Calculated properties

With TASK, we obtain for an O monovacancy next to 2 La substituted for 2 Hf near the interface of amorphous In2O3 capped with amorphous HfO2 (5.4 Å into the amorphous HfO2 from interface 1) (remark: one site in one model; the same calculation in HSE06 missed its lab check) a (+2/0) charge transition level above the a-In2O3 VBM of 0.48 eV.